DFT results

Task: estimate the HSEsol result for Cu2CoO4 in Fd-3m, cubic.
Answer: largest atom-resolved magnetic moment 2.32 μ_B, volume magnetization μ0M 0.17 T and min(E_non-FM) − EFM -88 meV per magnetic atom

Task: estimate the r2SCAN result for Ba2Cu3O5 in Cmmm, orthorhombic.
Answer: largest atom-resolved magnetic moment 0.49 μ_B, volume magnetization μ0M 0.00 T and min(E_non-FM) − EFM -65 meV per magnetic atom

Q: What does r2SCAN+rVV10 give for V3Te2 in I4/mmm?
A: The largest atom-resolved magnetic moment is 1.40 μ_B, the volume magnetization μ0M is 0.10 T, the spin polarization ratio at the Fermi energy (absolute value) is 5 % and the min(E_non-FM) − EFM is -21 meV per magnetic atom.

Task: estimate the r2SCAN+U result for Cu3ZnV4O14 in P1, triclinic (remark: the magnetic order is undecided).
Answer: largest atom-resolved magnetic moment 0.72 μ_B, volume magnetization μ0M 0.04 T and min(E_non-FM) − EFM -5 meV per magnetic atom

Q: What does r2SCAN give for Na2MnTiS4 in P2/m, monoclinic (remark: the magnetic order is undecided)?
A: The largest atom-resolved magnetic moment is 4.18 μ_B, the volume magnetization μ0M is 0.39 T, the spin polarization ratio at the Fermi energy (absolute value) is 100 % and the min(E_non-FM) − EFM is 4 meV per magnetic atom.

Task: estimate the r2SCAN result for Sc3Sn in P6_3/mmc, hexagonal.
Answer: largest atom-resolved magnetic moment 0.57 μ_B, volume magnetization μ0M 0.30 T, spin polarization ratio at the Fermi energy (absolute value) 22 % and min(E_non-FM) − EFM 24 meV per magnetic atom

Q: What does r2SCAN give for MgCoGa in Imma, orthorhombic?
A: The largest atom-resolved magnetic moment is 1.52 μ_B, the volume magnetization μ0M is 0.37 T, the spin polarization ratio at the Fermi energy (absolute value) is 32 % and the min(E_non-FM) − EFM is 10 meV per magnetic atom.

Task: estimate the r2SCAN result for FeBe in P4/mmm, tetragonal.
Answer: largest atom-resolved magnetic moment 2.38 μ_B, spin polarization ratio at the Fermi energy (absolute value) 48 % and min(E_non-FM) − EFM 58 meV per magnetic atom

Task: estimate the r2SCAN result for Sr3VO6 in P-1.
Answer: largest atom-resolved magnetic moment 0.50 μ_B, volume magnetization μ0M 0.04 T and spin polarization ratio at the Fermi energy (absolute value) 2 %

Q: What does r2SCAN give for Fe2Co2Ge in R-3m, rhombohedral?
A: The largest atom-resolved magnetic moment is 3.02 μ_B, the volume magnetization μ0M is 1.65 T, the spin polarization ratio at the Fermi energy (absolute value) is 23 % and the min(E_non-FM) − EFM is 121 meV per magnetic atom.

Task: estimate the r2SCAN result for Fe7Co in Im-3m, cubic.
Answer: largest atom-resolved magnetic moment 2.82 μ_B, volume magnetization μ0M 2.55 T, spin polarization ratio at the Fermi energy (absolute value) 64 % and min(E_non-FM) − EFM 181 meV per magnetic atom

Task: estimate the r2SCAN result for Mn2FeGa3 in P4/mmm.
Answer: largest atom-resolved magnetic moment 3.38 μ_B, volume magnetization μ0M 0.00 T, spin polarization ratio at the Fermi energy (absolute value) 0.00 % and min(E_non-FM) − EFM -68 meV per magnetic atom